the reaction HCl* → Cl* + H* on Mo(110) precovered with 8.0 N per nm², 1.12 nm² cell by RPBE//rev-vdW-DF2 (remark: any barrier to entering the layer is left out) → transition-state energy referenced to the vapour-phase reactant 0.91 eV
the gas-phase dissociation RuO2I → RuOI + O by CCSD(T)//ωB97X-D3(BJ) (remark: not checked against measurements; some of this molecule's thresholds have a large triples correction; a ground state's spin is unsure) → bond dissociation energy at 0 K 5.30 eV